DFT results

When the ligand transfer F* + AlCl2(CH3) → Cl* + AlFCl(CH3), which hands Cl to a top La atom (originally bonded to 9 F) on LaF₃(0001) (cell area 1.33 nm²) is calculated with transition-state theory on rev-vdW-DF2//r2SCAN+rVV10 (remark: r2SCAN+rVV10 missed its lab check on barriers; a higher saddle may lie on the way; a lower path may exist; other bonds change too; the products lie above the transition state), the log10 k (k in s⁻¹) at 150 °C, starting from the adsorbed state is 1.8, the log10 k (k in s⁻¹) at 250 °C, starting from the adsorbed state is 3.8 and the log10 k (k in s⁻¹) at 350 °C, starting from the adsorbed state is 5.1. We ran transition-state theory on RPBE//r2SCAN+rVV10 on the etch step (*O)SiF3 + HF(g) + HF(g) → *OH + HF(g) + SiF4(g) (HF breaking the last Si-O back bond, with a second HF as the proton's relay; once the site has reacted with 2 HF) on amorphous SiO₂ with an areal fluorine density of 4.1 atoms/nm² (initial d(Si-F) = 1.56, 1.57, 1.57 Å and d(Si-O) = 1.60 Å at the reacting Si, 1.60 Å bond broken, cell area 1.45 nm²) (remark: r2SCAN+rVV10 missed its lab check on barriers; one patch of a glass that a learned potential made; one site of one small amorphous model; the surface is metastable, as it has a lower form) and found that its log₁₀ of the surface reaction rate constant k (s⁻¹) from the adsorbed state at 25 °C is -22.0, its log₁₀ of the surface reaction rate constant k (s⁻¹) from the adsorbed state at 250 °C is -8.1 and its log₁₀ of the surface reaction rate constant k (s⁻¹) from the adsorbed state at 600 °C is -0.7.